Computed values

formula; space group; system; theory; result
SiSb4Se7; P-3m1, No. 164; at the lattice parameters of SiBi4Se7; PBE0-1/3+SOC; calculated lowest direct band-gap energy E_dir 1.183 eV
Mo6NiGa; Pm-3, No. 200; -; PBEsol+SOC; DOS within ~0.2 eV of E_F 0.735 states/eV per atom